First-principles data

formula & functional & result \\
\hline
chemisorbed oxygen on Co(0001) & BEEF-vdW (VASP) & O adsorption energy at 1/4 ML coverage -2.58 eV; ΔE_ads(O, 1/4 → 1/2 ML) -1.56 eV; work-function change Δφ at 1/4 monolayer 0.69 eV; frequency of the oxygen vibration normal to the surface at 1/4 ML coverage 494 1/cm \\
atomic oxygen on the Pd monolayer supported on Pt(111) at a strain of -2% & the mean of r²SCAN and BEEF-vdW & O adsorption energy at 1/4 ML coverage -1.13 eV; work-function change Δφ at 1/4 monolayer 0.58 eV; energy change on swapping the surface and subsurface layers under oxygen 0.038 eV atom⁻¹ \\
O/Ru(0001) (ε = -2%) & BEEF-vdW (VASP) & O adsorption energy at 1/4 ML coverage -2.62 eV; ΔE_ads(O, 1/4 → 1/2 ML) -2.05 eV; differential O adsorption energy from 1/2 to 1 ML -1.37 eV; work-function change Δφ at 1/4 monolayer 0.39 eV; frequency of the oxygen vibration normal to the surface at 1/4 ML coverage 487 1/cm \\
oxygen on a monolayer of Re on W(110) & RPA (VASP) & O adsorption energy at 1/4 ML coverage -3.39 eV \\